Simulation summary

formula; system; theory; remark; isotropic hyperfine parameter a for ²⁷Al [MHz]; ²⁷Al anisotropic hyperfine constant b (A∥ = a + 2b) [MHz]
AlN (aluminium nitride); point defect Tc(Al), charge +1, spin 1/2, about Cs symmetry, nucleus: Al with 4 N at 1.89 to 1.91 Å, 3.22 Å from the atom with the most spin; DD-PBE0 on HSE06 geometries; the isotropic part lacks core polarization; 11.2; 1.71